formula & symmetry & system & method & remark & migration energy Em along [001] excluding zero-point energy [eV] & diffusion barrier along [001] with r2SCAN zero-point correction [eV] \\
\hline
TaN & P-6m2 & diffusion of interstitial oxygen & r2SCAN+rVV10 on rescaled r2SCAN geometries & not checked against measurements; a lower path may have been missed & 4.18 & 4.14 \\
CuAl2 & I4/mcm & diffusion of interstitial nitrogen & PBEsol on rescaled r2SCAN geometries & not checked against measurements & 1.56 & 1.52 \\